Relaxed structures from a DFT study of interstitial H near the interface of Al2O3 on In-terminated InAs(001)

They can include metastable forms and reference structures, such as a clean host or a free molecule. Learned potentials proposed many of the starting structures, and made any amorphous part.

A periodic cell (Al62As40H3In48O104, charge -1), relaxed in r2SCAN:
257
Lattice="12.2171 0 0 0 12.2171 0 -0.1269 -0.2775 28.9809" pbc="T T T"
In 3.29 5.446 0.012
In 2.695 0.182 0.325
In 6.318 8.753 0.497
In 11.956 9.042 0.507
In 6.168 3.007 0.619
In 8.944 6.131 0.551
In 9.245 11.831 0.629
As 1.394 4.189 1.43
As 4.441 7.329 1.609
As 1.467 10.59 1.789
As 10.743 1.342 1.875
As 4.411 1.494 1.855
As 7.407 10.61 1.977
As 7.551 4.584 2.138
As 10.639 7.409 2.058
In 0.076 5.798 3.235
In 3.027 8.968 3.203
In 2.863 3.009 3.335
In 9.16 2.905 3.364
In 9.055 9.039 3.392
In 0.026 12.095 3.446
In 5.899 12.157 3.44
In 5.869 6.048 3.475
As 1.54 7.421 4.763
As 7.565 1.397 4.877
As 10.729 4.382 4.856
As 4.39 4.456 4.947
As 7.486 7.553 4.9
As 4.464 10.489 4.871
As 10.615 10.582 4.868
As 1.482 1.446 4.954
In 9.082 5.938 6.246
In 12.181 8.972 6.25
In 6.019 2.928 6.396
In 9.046 12.041 6.444
In 2.99 12.062 6.408
In -0.024 2.959 6.523
In 2.894 5.958 6.527
In 6.069 9.094 6.485
As 10.613 7.463 7.702
As 4.518 1.374 7.931
As 10.589 1.389 7.92
As 7.579 4.466 7.882
As 4.538 7.5 7.931
As 1.429 10.515 7.865
As 1.308 4.568 8.12
As 7.638 10.499 8.065
In 2.935 2.94 9.394
In 9.055 2.91 9.44
In 3.046 9.088 9.402
In 12.124 12.056 9.401
In 6.035 5.941 9.467
In 6.069 12.088 9.479
In 9.277 8.791 9.563
In 11.788 6.209 9.724
H 10.599 7.429 10.689
As 1.436 1.368 10.942
As 1.578 7.488 10.851
As 7.544 1.446 11.027
As 4.534 4.341 10.969
As 7.525 7.449 11.025
As 4.492 10.618 11.01
As 10.641 10.568 10.964
As 10.546 4.293 11.105
In 0.041 8.984 12.32
In 2.992 5.924 12.385
In 9.105 -0.115 12.46
In 2.971 -0.041 12.536
In 5.992 9.011 12.487
In 12.115 2.757 12.569
In 6.026 2.913 12.638
In 9.132 5.993 12.56
As 4.389 7.487 13.928
As 10.849 7.497 13.897
As 7.498 10.642 13.921
As 1.44 4.417 13.955
As 1.424 10.568 13.954
As 10.651 1.208 14.199
As 4.467 1.383 14.207
As 7.481 4.54 14.184
In 9.224 9.142 15.14
In 8.773 2.596 15.362
In 3.188 3.283 15.509
In 0.009 5.939 15.516
In 2.939 9.144 15.503
In 5.755 5.987 15.634
H 8.242 7.712 15.662
In 12.027 11.656 15.7
In 5.901 11.871 15.7
O 7.208 1.322 16.002
O 4.739 10.085 16.127
O 11.005 9.899 16.258
O 4.016 5.004 16.502
O 10.906 5.113 16.764
O 6.38 7.537 16.938
O 1.392 6.706 16.986
O 1.179 0.078 17.222
O 3.765 7.704 17.166
Al 5.16 8.758 17.22
O 2.391 2.619 17.335
O 8.305 9.81 17.261
O 8.93 2.667 17.417
O 1.747 9.634 17.473
Al 3.036 6.091 17.56
O 9.75 7.727 17.597
Al 7.958 8.067 17.568
Al 9.802 5.952 17.736
Al 7.263 1.359 17.768
O 11.465 1.81 17.804
O 8.152 5.341 17.806
Al 10.742 9.196 17.844
O 6.014 0.079 17.938
Al 0.931 1.69 17.922
Al 1.341 8.076 18.119
O 8.663 0.465 18.447
Al 1.855 11.15 18.378
Al 8.67 10.957 18.521
Al 8.212 3.785 18.561
O 5.705 9.63 18.607
Al 9.982 1.763 18.705
O 6.722 2.793 18.73
O 10.432 10.668 18.796
O 2.616 4.886 18.948
O 12.004 8.462 18.904
O 3.422 11.484 18.923
Al 2.94 3.146 18.953
Al 5.1 11.243 18.988
O 2.403 7.372 19.332
O 7.574 7.716 19.31
O 5.521 5.136 19.426
O 10.016 5.891 19.48
O 1.6 2.136 19.591
O 9.204 3.055 19.857
Al 6.38 6.517 19.886
O 0.782 11.539 19.873
Al 5.798 3.55 20.044
O 8.039 10.234 19.953
O 4.231 2.651 20.082
Al 11.19 11.524 20.144
Al 6.574 9.17 20.19
O 10.612 0.948 20.306
O 0.228 6.189 20.338
O 5.272 7.833 20.35
Al 1.946 5.722 20.412
O 11.548 3.404 20.485
Al 11.128 5.05 20.532
Al 3.562 7.927 20.541
Al 11.646 7.836 20.556
Al 9.067 6.632 20.83
O 5.55 10.802 20.763
Al 0.842 2.814 21.029
O 9.902 8.175 20.953
O 7.464 6.088 21.241
O 2.986 9.438 21.23
Al 1.538 -0.04 21.402
Al 10.095 2.409 21.36
Al 8.934 9.749 21.426
O 3.106 6.521 21.499
O 10.612 10.551 21.52
O 3.294 0.104 21.615
Al 4.227 1.662 21.637
O 6.697 3.597 21.571
O 1.725 4.246 21.562
O 5.925 1.101 21.656
O 10.113 5.538 21.871
O 7.361 8.82 21.93
Al 4.091 10.672 21.922
O 0.31 8.299 21.953
O 0.832 1.419 22.098
Al 6.602 11.752 22.236
O 8.771 1.69 22.341
O 8.281 11.181 22.344
Al 1.668 9.356 22.501
O 0.852 10.955 22.458
Al 7.077 2.191 22.602
Al 7.091 5.16 22.71
O 3.826 2.722 22.927
O 10.982 2.993 22.931
O 5.286 5.182 22.994
Al 4.042 6.426 22.961
Al 11.428 10.785 23.091
O 4.835 7.938 23.16
O 5.368 10.949 23.17
Al 1.516 4.598 23.343
Al 8.985 0.216 23.445
O 0.142 5.632 23.4
Al 6.547 8.172 23.38
O 10.858 0.236 23.498
O 8.464 4.347 23.511
Al 12.077 1.719 23.643
Al 10.453 4.977 23.579
O 3.021 10.414 23.591
O 7.162 0.593 23.784
Al 0.03 7.451 23.787
O 1.805 8.243 23.827
Al 4.792 3.747 23.913
O 2.854 5.589 24.038
O 7.242 6.634 23.962
O 6.34 2.862 24.174
O 11.507 9.391 24.164
O 1.085 3.159 24.261
O 10.481 6.752 24.279
Al 4.269 11.329 24.444
O 8.948 11.354 24.946
O 4.488 0.706 25.048
O 6.586 9.097 24.96
Al 8.354 3.643 25.118
Al 2.682 9.189 25.057
O 0.644 0.918 25.225
Al 6.498 1.299 25.326
O 10.084 4.168 25.328
O 4.511 4.527 25.546
Al 7.502 10.485 25.529
Al 3.424 5.965 25.723
O 0.39 7.541 25.672
Al 7.328 6.412 25.754
O 3.575 7.768 25.77
O 4.226 10.169 25.775
O 8.19 2.023 25.887
Al 1.327 2.481 25.866
Al 12 9.289 25.89
Al 10.456 6.915 26.01
O 1.452 10.167 25.992
O 7.266 4.636 26.149
Al 5.215 8.451 26.163
O 6.458 11.751 26.212
O 11.403 10.939 26.407
Al 0.699 11.798 26.403
O 5.84 6.87 26.519
O 8.754 7.116 26.479
Al 9.719 11.186 26.548
Al 4.11 1.404 26.628
O 5.655 2.255 26.701
O 2.778 2.404 26.732
Al 5.678 4.049 26.768
Al 10.915 4.054 26.86
O 10.736 8.456 26.907
O 8.438 9.976 26.924
O 0.195 3.151 27.005
O 2.302 5.662 27.05
O 11.413 5.737 27.054
Al 5.127 10.99 27.113
Al 0.772 6.62 27.154
Al 8.737 1.805 27.6
O 4.056 -0.018 27.738
O 9.512 0.227 27.698
O 5.528 9.406 27.711
Al 9.114 8.579 27.752
O 10.075 2.913 27.922
O 0.978 0.373 27.982
H 9.111 5.048 28.061
O 5.032 4.272 28.394
O 0.973 7.62 28.518
O 7.55 1.624 28.83
In 11.968 2.068 28.806
O 8.029 7.741 28.919
O 10.03 9.749 28.957

A periodic cell (Al62As40H3In48O104, net moment 1 μB), relaxed in r2SCAN:
257
Lattice="12.2171 0 0 0 12.2171 0 -0.1269 -0.2775 28.9809" pbc="T T T"
In 3.288 5.444 0.006
In 2.693 0.179 0.322
In 8.945 6.126 0.536
In 6.306 8.737 0.488
In 11.939 9.027 0.469
In 6.165 2.986 0.599
In 9.225 11.845 0.623
As 1.395 4.174 1.419
As 4.445 7.312 1.623
As 1.457 10.569 1.756
As 10.741 1.335 1.89
As 4.412 1.486 1.856
As 10.639 7.4 2.05
As 7.397 10.603 1.968
As 7.553 4.572 2.113
In 0.082 5.775 3.199
In 3.012 8.962 3.172
In 2.866 3.011 3.321
In 9.166 2.929 3.36
In 9.039 9.027 3.362
In 0.031 12.057 3.421
In 5.905 12.152 3.432
In 5.906 6.041 3.474
As 1.523 7.411 4.75
As 4.438 10.491 4.846
As 1.497 1.41 4.921
As 7.569 1.41 4.866
As 4.414 4.446 4.933
As 10.737 4.411 4.87
As 7.518 7.547 4.928
As 10.606 10.554 4.861
In -0.001 8.995 6.237
In 9.151 5.992 6.341
In 6.04 2.937 6.399
In 12.141 2.862 6.444
In 6.001 9.054 6.429
In 3.013 12.075 6.409
In 9.072 12.071 6.405
In 2.954 5.998 6.471
As 4.539 1.377 7.938
As 7.591 4.476 7.901
As 1.455 10.538 7.862
As 10.578 1.373 7.953
As 1.44 4.402 7.96
As 4.533 7.495 7.971
As 7.513 10.589 7.958
As 10.861 7.702 8.168
H 11.767 8.597 9.074
In 3.004 9.068 9.423
In 12.114 12.02 9.414
In 2.978 2.871 9.456
In 9.038 2.913 9.456
In 6.042 5.922 9.486
In 8.975 9.045 9.51
In 6.024 12.108 9.536
In 12.129 5.803 9.572
As 1.522 7.443 10.87
As 1.406 1.351 10.963
As 4.527 4.35 10.997
As 7.546 7.445 11.04
As 10.591 10.546 10.977
As 4.47 10.589 11.034
As 7.551 1.442 11.054
As 10.541 4.335 11.107
In 0.02 8.985 12.34
In 2.99 5.938 12.422
In 9.115 -0.109 12.504
In 6.003 9.008 12.522
In 2.955 -0.053 12.561
In 12.106 2.777 12.589
In 9.102 5.979 12.628
In 6.01 2.898 12.657
As 4.398 7.487 13.95
As 10.831 7.496 13.904
As 7.489 10.658 13.944
As 1.445 4.417 13.97
As 1.405 10.551 13.966
As 10.659 1.221 14.222
As 4.45 1.378 14.224
As 7.461 4.524 14.203
In 9.203 9.145 15.161
In 8.776 2.596 15.385
In 3.185 3.284 15.536
In 0.009 5.934 15.524
In 2.927 9.129 15.529
H 8.227 7.705 15.644
In 5.748 5.987 15.67
In 12.013 11.652 15.726
In 5.885 11.876 15.725
O 7.198 1.331 16.01
O 4.729 10.085 16.129
O 10.997 9.888 16.263
O 4.01 5.006 16.523
O 10.88 5.108 16.74
O 6.383 7.543 16.948
O 1.385 6.708 16.988
O 1.178 0.07 17.226
O 3.77 7.701 17.159
Al 5.159 8.763 17.227
O 2.381 2.611 17.346
O 8.309 9.803 17.272
O 8.925 2.67 17.432
O 1.736 9.626 17.477
Al 3.029 6.098 17.588
O 9.74 7.718 17.595
Al 7.952 8.064 17.596
Al 9.786 5.941 17.731
Al 7.252 1.362 17.779
O 11.452 1.787 17.8
O 8.134 5.334 17.796
O 6.002 0.082 17.944
Al 0.92 1.68 17.933
Al 10.726 9.192 17.854
Al 1.321 8.071 18.129
Al 1.848 11.142 18.389
O 8.651 0.464 18.451
Al 8.665 10.957 18.533
Al 8.201 3.787 18.576
O 5.713 9.633 18.61
Al 9.974 1.757 18.716
O 6.71 2.795 18.737
O 10.427 10.669 18.8
O 11.99 8.46 18.914
O 3.418 11.472 18.925
Al 2.926 3.138 18.966
O 2.601 4.877 18.957
Al 5.096 11.241 19
O 2.407 7.36 19.319
O 7.571 7.704 19.329
O 5.508 5.135 19.434
O 9.998 5.874 19.476
O 1.586 2.127 19.598
O 9.191 3.047 19.867
Al 6.365 6.514 19.905
O 0.776 11.532 19.88
O 8.034 10.227 19.959
O 4.22 2.646 20.091
Al 5.785 3.548 20.054
Al 6.566 9.17 20.204
Al 11.184 11.519 20.154
O 10.605 0.944 20.312
O 0.217 6.187 20.337
O 5.26 7.835 20.35
Al 1.932 5.709 20.423
O 11.537 3.401 20.476
Al 11.117 5.047 20.533
Al 3.55 7.923 20.544
Al 11.636 7.834 20.569
Al 9.053 6.63 20.826
O 5.542 10.794 20.771
Al 0.824 2.806 21.037
O 9.892 8.17 20.952
O 2.972 9.432 21.235
O 7.453 6.084 21.252
Al 1.531 -0.048 21.412
Al 10.086 2.406 21.367
Al 8.926 9.745 21.435
O 3.091 6.518 21.501
O 10.605 10.544 21.528
O 3.288 0.096 21.621
Al 4.218 1.655 21.646
O 6.687 3.594 21.579
O 1.711 4.238 21.569
O 5.918 1.096 21.661
O 10.106 5.542 21.872
O 7.353 8.817 21.938
Al 4.082 10.663 21.931
O 0.303 8.291 21.964
O 0.826 1.411 22.104
Al 6.594 11.75 22.247
O 8.763 1.689 22.35
O 8.273 11.18 22.348
Al 1.66 9.35 22.513
O 0.844 10.948 22.467
Al 7.068 2.188 22.607
Al 7.083 5.158 22.722
O 3.82 2.715 22.936
O 10.982 2.988 22.926
O 5.276 5.181 22.997
Al 4.031 6.423 22.963
Al 11.42 10.78 23.101
O 4.825 7.935 23.157
O 5.36 10.946 23.177
Al 8.978 0.215 23.448
Al 1.502 4.591 23.35
O 0.131 5.628 23.404
Al 6.537 8.169 23.388
O 10.851 0.232 23.505
O 8.463 4.35 23.516
Al 12.071 1.712 23.648
Al 10.441 4.979 23.583
O 3.015 10.408 23.598
O 7.153 0.592 23.79
Al 0.02 7.444 23.793
O 1.796 8.236 23.84
Al 4.786 3.745 23.917
O 2.843 5.582 24.038
O 7.23 6.632 23.974
O 6.338 2.864 24.182
O 11.498 9.383 24.174
O 1.074 3.152 24.269
O 10.472 6.748 24.29
Al 4.261 11.328 24.451
O 8.941 11.353 24.947
O 6.579 9.095 24.968
O 4.487 0.705 25.057
Al 8.348 3.64 25.121
Al 2.683 9.182 25.065
O 0.645 0.908 25.228
Al 6.492 1.297 25.333
O 10.08 4.156 25.331
O 4.509 4.531 25.549
Al 7.497 10.483 25.534
Al 3.41 5.957 25.719
O 0.374 7.528 25.683
Al 7.331 6.415 25.766
O 3.579 7.758 25.773
O 4.219 10.167 25.783
O 8.182 2.02 25.894
Al 1.321 2.472 25.872
Al 11.998 9.281 25.897
Al 10.463 6.914 26.022
O 1.449 10.154 26.003
O 7.266 4.637 26.155
Al 5.215 8.446 26.174
O 6.456 11.75 26.221
O 11.4 10.93 26.41
Al 0.697 11.788 26.404
O 8.759 7.125 26.487
Al 9.718 11.189 26.543
Al 4.106 1.407 26.635
O 5.855 6.877 26.55
O 5.653 2.257 26.715
O 2.772 2.403 26.742
Al 5.677 4.056 26.77
Al 10.907 4.044 26.864
O 10.748 8.45 26.944
O 8.441 9.978 26.926
O 0.182 3.132 27.012
O 2.294 5.647 27.048
O 11.407 5.725 27.065
Al 5.122 10.991 27.117
Al 0.766 6.603 27.161
Al 8.733 1.799 27.601
O 4.054 -0.016 27.745
O 9.53 0.232 27.697
O 5.521 9.409 27.719
Al 9.108 8.581 27.76
O 10.061 2.914 27.935
O 0.973 0.362 27.985
H 9.096 5.044 28.044
O 5.033 4.27 28.4
O 0.979 7.586 28.537
O 7.557 1.585 28.842
In 11.945 2.04 28.797
O 8.026 7.74 28.931
O 10.01 9.751 28.978

A periodic cell (Al62As40H3In48O104, charge +1), relaxed in r2SCAN:
257
Lattice="12.2171 0 0 0 12.2171 0 -0.1269 -0.2775 28.9809" pbc="T T T"
In 3.286 5.416 -0.001
O 10.129 10.029 0.011
In 2.697 0.167 0.319
In 11.939 9.03 0.439
In 8.954 6.114 0.52
In 6.311 8.716 0.472
In 6.169 2.948 0.569
In 9.193 11.85 0.6
As 1.391 4.158 1.421
As 4.452 7.292 1.607
As 1.46 10.556 1.752
As 10.737 1.304 1.883
As 4.419 1.469 1.855
As 10.651 7.393 2.03
As 7.397 10.579 1.969
As 7.559 4.542 2.084
In 3.032 8.951 3.146
In 0.089 5.78 3.185
In 9.164 2.892 3.322
In 2.868 2.995 3.309
In 9.067 9.021 3.341
In 5.909 6.011 3.439
In 0.033 12.04 3.417
In 5.906 12.13 3.424
As 1.554 7.405 4.73
As 10.729 4.377 4.828
As 4.447 10.47 4.849
As 1.492 1.402 4.918
As 7.573 1.388 4.857
As 4.421 4.429 4.918
As 7.516 7.535 4.891
As 10.622 10.531 4.876
In 9.053 5.873 6.225
In 0.043 8.979 6.226
In 6.028 2.907 6.377
In 12.152 2.877 6.437
In 6.008 9.022 6.427
In 2.992 12.044 6.391
In 9.104 12.08 6.393
In 2.966 5.983 6.451
As 10.839 7.226 7.669
As 4.511 1.37 7.915
As 10.58 1.397 7.947
As 7.565 4.449 7.889
As 1.437 10.517 7.882
As 7.5 10.616 7.944
As 1.445 4.417 7.963
As 4.52 7.498 7.967
H 9.953 8.224 8.416
In 3.024 9.089 9.432
In 12.127 12.063 9.391
In 6 -0.07 9.533
In 2.983 2.882 9.45
In 9.05 2.935 9.46
In 6.031 5.93 9.459
In 12.139 5.842 9.563
In 8.744 9.314 9.82
As 1.505 7.484 10.853
As 1.412 1.365 10.965
As 7.552 1.462 11.046
As 4.531 4.362 10.989
As 4.478 10.606 11.044
As 10.659 10.589 11.015
As 10.548 4.373 11.097
As 7.52 7.415 11.086
In 2.967 5.942 12.4
In 0.047 8.985 12.397
In 9.107 -0.071 12.529
In 2.953 -0.039 12.574
In 12.108 2.801 12.583
In 5.97 9.013 12.568
In 6.008 2.911 12.662
In 9.127 5.98 12.677
As 10.839 7.513 13.937
As 7.486 10.674 13.945
As 1.448 4.425 13.971
As 4.357 7.485 13.953
As 1.405 10.583 13.994
As 10.663 1.25 14.226
As 4.451 1.395 14.229
As 7.453 4.535 14.209
In 9.193 9.164 15.179
In 8.772 2.613 15.397
In 3.187 3.298 15.55
In 0.019 5.934 15.541
H 8.222 7.712 15.607
In 2.915 9.143 15.559
In 5.737 6.001 15.68
In 5.878 11.891 15.739
In 11.997 11.679 15.759
O 7.197 1.34 16.014
O 4.735 10.091 16.119
O 10.993 9.903 16.269
O 4.008 5.019 16.534
O 10.873 5.108 16.735
O 6.394 7.56 16.932
O 1.389 6.717 16.992
O 3.783 7.709 17.148
O 1.189 0.071 17.233
Al 5.168 8.775 17.225
O 2.377 2.617 17.349
O 8.311 9.809 17.275
O 8.928 2.676 17.438
O 1.733 9.626 17.487
Al 3.033 6.114 17.614
O 9.735 7.722 17.586
Al 7.95 8.072 17.614
Al 9.783 5.943 17.731
Al 7.251 1.368 17.786
O 11.449 1.763 17.786
O 8.133 5.336 17.794
O 5.998 0.088 17.946
Al 0.92 1.68 17.939
Al 10.723 9.196 17.86
Al 1.313 8.072 18.141
Al 1.849 11.142 18.401
O 8.649 0.468 18.454
Al 8.666 10.962 18.541
Al 8.2 3.792 18.584
O 5.721 9.639 18.61
Al 9.976 1.758 18.72
O 6.709 2.8 18.742
O 10.428 10.673 18.805
O 11.984 8.46 18.92
O 3.422 11.47 18.926
Al 2.925 3.137 18.974
O 2.6 4.875 18.964
Al 5.099 11.244 19.008
O 2.425 7.355 19.305
O 7.567 7.704 19.335
O 5.507 5.139 19.44
O 10 5.879 19.475
O 1.583 2.125 19.6
O 9.192 3.049 19.87
Al 6.363 6.516 19.919
O 0.778 11.531 19.887
O 8.037 10.224 19.962
O 4.219 2.646 20.096
Al 5.783 3.551 20.061
Al 6.565 9.174 20.212
Al 11.185 11.52 20.163
O 10.607 0.946 20.314
O 0.222 6.189 20.335
Al 1.932 5.699 20.434
O 5.259 7.84 20.353
O 11.54 3.402 20.466
Al 11.121 5.048 20.53
Al 3.549 7.923 20.549
Al 11.633 7.832 20.579
Al 9.056 6.627 20.835
O 5.543 10.793 20.775
Al 0.82 2.802 21.041
O 9.891 8.17 20.958
O 2.969 9.431 21.237
O 7.456 6.086 21.26
Al 1.534 -0.053 21.422
Al 10.087 2.409 21.37
Al 8.926 9.745 21.441
O 3.087 6.52 21.504
O 10.606 10.543 21.534
O 3.291 0.093 21.626
O 6.688 3.596 21.585
O 1.71 4.231 21.574
O 5.919 1.098 21.664
Al 4.219 1.654 21.652
O 10.112 5.54 21.872
O 7.352 8.82 21.944
Al 4.083 10.659 21.937
O 0.305 8.287 21.971
O 0.828 1.408 22.108
O 8.274 11.184 22.347
Al 6.595 11.753 22.252
O 8.766 1.693 22.354
Al 1.661 9.346 22.521
O 0.845 10.944 22.475
Al 7.069 2.189 22.611
Al 7.084 5.16 22.73
O 3.823 2.714 22.944
O 10.991 2.989 22.922
O 5.276 5.183 22.999
Al 4.03 6.425 22.967
Al 11.421 10.777 23.108
O 4.824 7.937 23.159
O 5.362 10.947 23.182
Al 8.981 0.217 23.447
Al 1.501 4.584 23.355
O 0.133 5.624 23.406
Al 6.537 8.169 23.393
O 10.854 0.232 23.511
O 8.468 4.353 23.52
Al 10.444 4.976 23.585
O 3.019 10.404 23.603
Al 12.074 1.71 23.651
O 7.156 0.594 23.794
Al 0.021 7.438 23.794
O 1.799 8.232 23.849
Al 4.788 3.747 23.919
O 2.843 5.577 24.04
O 7.229 6.633 23.983
O 6.341 2.867 24.19
O 11.5 9.377 24.18
O 1.073 3.148 24.277
O 10.476 6.743 24.296
Al 4.263 11.329 24.456
O 8.944 11.35 24.943
O 6.582 9.094 24.974
O 4.494 0.706 25.066
Al 8.35 3.639 25.123
Al 2.693 9.177 25.068
O 0.655 0.901 25.232
Al 6.494 1.296 25.337
O 10.084 4.147 25.334
Al 7.501 10.482 25.536
O 4.514 4.534 25.554
Al 3.405 5.952 25.719
O 0.372 7.517 25.689
Al 7.342 6.42 25.775
O 3.59 7.75 25.777
O 4.223 10.165 25.786
O 8.183 2.02 25.899
Al 1.324 2.466 25.878
Al 12.008 9.275 25.899
Al 10.478 6.913 26.028
O 1.458 10.145 26.011
O 7.274 4.64 26.162
Al 5.223 8.444 26.18
O 6.463 11.75 26.227
O 11.409 10.921 26.41
Al 0.706 11.779 26.405
O 8.774 7.131 26.491
Al 9.729 11.188 26.533
Al 4.109 1.41 26.641
O 5.877 6.885 26.578
O 5.66 2.257 26.731
O 2.774 2.406 26.754
Al 5.683 4.061 26.772
Al 10.908 4.038 26.867
O 8.452 9.981 26.928
O 0.179 3.118 27.018
O 10.766 8.445 26.968
O 2.296 5.636 27.052
O 11.411 5.717 27.075
Al 5.126 10.992 27.117
Al 0.77 6.594 27.168
Al 8.741 1.789 27.597
O 4.058 -0.015 27.749
O 9.559 0.233 27.688
O 5.524 9.412 27.725
Al 9.114 8.581 27.762
O 10.057 2.914 27.947
O 0.974 0.351 27.99
H 9.091 5.037 28.027
O 5.037 4.259 28.405
O 0.992 7.571 28.548
O 7.575 1.531 28.849
In 11.933 2.018 28.789
O 8.039 7.734 28.937
